InGaAl2O6 (#8) by PBEsol → minimum distance from Ga to its nearest neighbors 1.818 Å, maximum first-shell bond length around gallium 1.870 Å
LuGaO3 (#156), (0001) biaxial strain, ε_∥ = -3.6%, ε_⊥ = 0 by PBEsol → minimum distance from Ga to its nearest neighbors 1.840 Å, maximum first-shell bond length around gallium 1.869 Å
In3Ga2AlP6 (#8) by r2SCAN → minimum distance from Ga to its nearest neighbors 2.353 Å, maximum first-shell bond length around gallium 2.432 Å
InGaN2 (#8) by PBE → minimum distance from Ga to its nearest neighbors 1.961 Å, maximum first-shell bond length around gallium 2.030 Å